Computed values

X2-Y2SiO5 (C2/c), Si vacancy
functional: r²SCAN with HSE06 band edges
300 K emission peak width (FWHM) for capture of a CBM electron by the -3 charge state: 0.63 eV

Mg4Nb2O9 (P-3c1), Al on Mg's site, site 4d at 1/3 2/3 0.31
functional: r²SCAN with HSE06 band edges
remark: further charges may be stable
luminescence band width at room temperature for capture of a hole by the defect with charge 0: 0.69 eV

Cd4TeSe3 (P-43m), Se on Cd's site
functional: r²SCAN+rVV10 with HSE06 band edges
remark: further charges may be stable
300 K emission peak width (FWHM) for capture of a CBM electron by the +1 charge state: 0.39 eV

defect chalcopyrite ZnGa2Se4 (I-4), N on Se's site
functional: r²SCAN with HSE06 band edges
remark: further charges may be stable
300 K emission peak width (FWHM) for capture of a CBM electron by the 0 charge state: 0.36 eV